r2SCAN gives Sc$_{2}$InSe in #194 a formation energy of -1.13 eV/atom.